Crystal  Case  Theory  Remark  Change in oxygen K-edge X-ray absorption onset energy from that of the same atom without the defect [eV]  O K-edge absorption centroid shift relative to the same atom without the defect [eV]
a-InGaZnO₄ at a low density of 5.24 g/cm³  O atom (neighbours Ga at 1.90 Å (which has 4 O), Ga at 1.96 Å (3 O), Ga at 1.99 Å (4 O); 2.03 Å from the defect) at an O vacancy (charge 0; the missing O was bonded to 2 Ga and 1 Zn; nearest metals Ga at 1.7 Å, Ga at 1.8 Å, Zn at 1.9 Å, Zn at 2.9 Å and Zn at 3.6 Å)  r2SCAN with a full core hole  such values missed their lab check; a learned potential made the glass  -0.16  -0.19